At the r2SCAN+rVV10 level, C10H8ClMnN3O2 [P-1] shows a volume of 10 Å³ per atom. According to r2SCAN+U, CaLaCrMoO6 [Pc] has an electrons per atom (filled shells, La 5d) of 1.2, a band centre from the valence band top (filled shells, La 5d) of -4.36 eV, an electrons per atom (filled shells, La 4f) of 0.2, a band centre from the valence band top (filled shells, La 4f) of -3.23 eV, an electrons per atom (filled shells, Cr 3d) of 4.1 and a band centre from the valence band top (filled shells, Cr 3d) of -2.96 eV.